First-principles data

With r2SCAN+rVV10, we obtain for In₂AgAsTe₂ (space group I4̄m2, no. 119) a shear elastic modulus of 16.7 GPa, a Young's modulus (Y) of 45.0 GPa, a Poisson's ratio of 0.35, a mass density of 5.85 g/cm³, a bulk modulus (K) of 49.3 GPa and an elastic anisotropy (universal index) of 0.68.

Calculations on WTaSr₂O₆ (space group Fm3̄m, no. 225) with r2SCAN+U yield an average volume per atom of 13 A^3/atom.

With HSE06 hybrid DFT, we obtain for Pd₂RbSe₃ (space group P3̄m1, no. 164) a calculated minimum direct energy gap of 1.35 eV and a calculated band gap in the presence of spin-orbit coupling of 1.26 eV.

With r2SCAN meta-GGA, we obtain for AuNi₈ (space group I4/mmm, no. 139) a density of states at the Fermi level with spin-orbit coupling of 1.28 per eV per atom.

Calculations on Mn₂TlRb₂F₇ (space group I4/mmm, no. 139) with r2SCAN+U yield a net magnetization of 0.0 μB per atom.

With r2SCAN+rVV10, we obtain for Ba₃As₂ (space group R3̄c, no. 167) a n(Ba 5p) per atom summed over filled states of 6.0, a barium 5p band centre (filled states only, valence band top at zero) of -13.02 eV, a n(As 4s) per atom summed over filled states of 1.8, an arsenic 4s band centre (filled states only, valence band top at zero) of -8.57 eV, a n(As 4p) per atom summed over filled states of 5.0 and an arsenic 4p band centre (filled states only, valence band top at zero) of -0.62 eV.

Calculations on Pd₈Ba₂P (space group Amm2, no. 38) with r2SCAN meta-GGA yield a color coordinate L* of 78, an a* coordinate in CIELAB color space of -1, a color parameter b* of 2 and a chroma in the CIE L*a*b* colour space of 2.

Calculations on Hg₃Cs₂Se₄ (space group Ibam, no. 72) with r2SCAN+rVV10 yield a conduction-band effective mass of 0.24 m₀.

With HSE06 hybrid DFT, we obtain for C₄H₈Cl₄O₂Te (space group Cmcm, no. 63) a calculated bandgap of 3.6 eV.

Calculations on HgFr₂Cl₄ (space group I4/mmm, no. 139) with HSE06 hybrid DFT yield a calculated bandgap of 2.6 eV.

Calculations on La4CoPd (space group C2/c) with r2SCAN meta-GGA yield a Drude plasma frequency of 2.61 eV, a root mean square (RMS) electron velocity on the Fermi surface of 2.68 ×10⁵ m/s, an electrical resistivity times electron MFP of 20.8 ×10⁻¹⁶ Ω m², a smallest principal plasma frequency of 2.42 eV, a maximum plasma frequency of 2.94 eV and a best-axis ρλ of 16.4 ×10⁻¹⁶ Ω m².

With r2SCAN+rVV10, we obtain for TmTbH₂Br₄ (space group P6̄m2, no. 187) an average volume per atom of 22 A^3/atom.

With r2SCAN meta-GGA, we obtain for MgSc₂SiC (space group P4/mmm, no. 123) a maximum ρλ over the transport axes of 77.3 ×10⁻¹⁶ Ω m².

Calculations on Ra2AmS6 (space group P42/nmc) with r2SCAN+rVV10 yield an average QTAIM charge of Ra of 1.54 e, an average QTAIM charge of Am of 1.80 e and an average QTAIM charge of S of -0.81 e.

Calculations on Sn₆MgBa₂ (space group P3̄m1, no. 164) with r2SCAN meta-GGA yield an Im ε_inter at ħω = 3 eV of 16 and an Im ε_inter at ħω = 5 eV of 4.7.

Calculations on MnCa₂SbO₆ (space group P1̄, no. 2) with r2SCAN+U yield a n(O 2p) per atom summed over filled states of 5.2 and an oxygen 2p band centre (filled states only, valence band top at zero) of -3.07 eV.